- bare TiSi2(001) in the C54 phase, tetrakis(dimethylamido)hafnium adsorbed on a full inhibitor layer of trimethoxy(propyl)silane (bound by Si(nPr)(OMe)3 → SiC5H13O2* + CH3O*; 1.3 per nm²), 1.57 nm² cell: r²SCAN+rVV10 (remark: the slab has a lower form) closest approach of the molecule's H to any inhibitor O atom 2.39 Å, Δz of the precursor's Hf from the undisturbed layer's top heavy atom, positive above it 2.0 Å
- hydrogen interstitial in a-Ga2O3, charge -1, as a hydroxyl whose O is bonded to Ga at 1.92 Å, Ga at 1.96 Å, with the next O 1.99 Å from H: r2SCAN meta-GGA (remark: a learned potential made the glass; this method's wavenumbers just missed their lab check) harmonic O–H stretch wavenumber 3548 cm⁻¹, O-H bond length 0.976 Å, QTAIM charge of H 0.61 e
- dissociation of adsorbed Al(C2H5)F into Al(C2H5)* and F* on Al-terminated RuAl(100): RPBE//rev-vdW-DF2 activation barrier relative to the adsorbed reactant 0.88 eV
- sublimation Sn2(NEt2)2(Me)4Cl2(s) → Sn2(NEt2)2(Me)4Cl2(g), molecular crystal, space group C2/c, 4 formula units per primitive cell: PBE0-D4//rev-vdW-DF2 (remark: the same calculation in rev-vdW-DF2 missed its lab check on differences between like compounds) E_sub (no ZPE or thermal corrections) 129.4 kJ/mol, sublimation enthalpy at 298 K from the static energy with a −2RT correction 124.4 kJ/mol, static sublimation energy (D4 dispersion term only) 120.8 kJ/mol
- amorphous In-Ga-Zn-O (In:Ga:Zn = 4:2:3), O atom (bonded to 1 In, 1 Ga and 1 Zn at 1.89 to 2.10 Å), defect-free, quenched sample 5: r2SCAN meta-GGA (remark: such values missed their lab check; a learned potential made the glass) C_Q(¹⁷O) 4.98 MHz, asymmetry parameter η of the electric field gradient tensor 0.83
- dissociation of adsorbed CCHCH2CCCH2CH2CHO into adsorbed CCHCH2CCCH2CH2CO and H on Ir(211): RPBE//rev-vdW-DF2 activation barrier relative to the adsorbed reactant 0.47 eV
- A-type lanthanum sesquioxide, vacancy on the oxygen sublattice (V(O)), on the O site with 6 La neighbours at a mean 2.73 Å, net spin 0 μB at charge +2 and 1 μB at charge +1, in a metastable form at charge +2: HSE06 hybrid DFT (remark: such values missed their lab check) relaxation energy in charge state +2, from the equilibrium geometry of charge state +1 0.85 eV, HR factor, q = +2, starting at the q = +1 geometry 39, effective phonon frequency ħΩ for charge state +2 in the +2/+1 configuration coordinate diagram 16 meV, relaxation energy in charge state +1, from the equilibrium geometry of charge state +2 1.02 eV, HR factor, q = +1, starting at the q = +2 geometry 40, effective phonon frequency ħΩ for charge state +1 in the +2/+1 configuration coordinate diagram 20 meV
- clean (111) surface of copper, As atom (bonded to 3 H, and to Cu of the surface) of intact adsorbed AsH3, coverage 1.14 per nm²: PBEsol ΔSCF on r²SCAN+rVV10 geometries (remark: not checked against measurements) ΔBE(As 3d5/2) vs. As bonded to 3 H in gas-phase AsH3, after adding the work function Φ of the adsorbate-free surface -1.40 eV
- β-Si3N4 [P63/m], interstitial C, net spin 1 μB at charge +1 and 2 μB at charge 0, in a metastable form at charge 0: HSE06 hybrid DFT ΔQ (+1/0) 3.58 amu^½ Å, peak atomic displacement for the +1/0 charge-state pair 0.57 Å
- amorphous In-Zn-O with In:Zn = 2:1, H atom (neighbours Zn at 1.71 Å (which has 4 O), In at 1.87 Å (4 O); nearest O at 2.70 and 2.76 Å) at an O vacancy holding two H (charge 0; as two H on metals; the missing O was bonded to 2 In and 2 Zn; nearest metals In at 2.1 Å, Zn at 2.2 Å, Zn at 2.3 Å, In at 2.3 Å and Zn at 3.3 Å): HSE06 on r²SCAN geometries (remark: such values missed their lab check, which had only other elements; a learned potential made the glass) nuclear quadrupole coupling constant C_Q of ²H 0.079 MHz, asymmetry parameter η of the electric field gradient tensor 0.09
- the gas-phase dissociation MoSF3 → MoF3 + S: r²SCAN-D4//ωB97X-D3(BJ) (remark: not checked against measurements) dissociation energy at 0 K 4.21 eV
- 4H-carborundum, substitutional phosphorus impurity at the silicon site next to interstitial hydrogen (P(Si)–H(i)), on the hexagonal site of Si, net spin 0 μB at charge +2 and 1 μB at charge +1, in a metastable form at charge +2: DD-r²SCAN (remark: one charge is never the lowest (negative U); the pair isn't bound at some charges; such values missed their lab check) vertical excitation energy from the defect level to the CBM, initial charge state +1 3.18 eV, vertical transition energy for radiative hole capture, initial charge state +1 0.32 eV